Computed values

Calculations on the gas-phase abstraction Cu(P(CH3)3)(acac) + Cl → Cu(P(CH2)(CH3)2)(acac) + HCl (acac: acetylacetonate) with ωB97M-V//ωB97X-D3(BJ) (remark: this method missed its lab check on activation energies; the saddle lies below the separated products) yield a 298 K activation enthalpy for the doublet channel measured from the separated-reactant asymptote of -25.7 kJ/mol.

Calculations on the ligand-exchange pathway from SiHCl3 + In(CH3)3 to SiHCl2CH3 + In(CH3)2Cl in the gas phase with r²SCAN-D4//ωB97X-D3(BJ) (remark: not checked against measurements) yield an activation enthalpy at 298 K relative to the separated reactants on the singlet surface of 68.3 kJ/mol.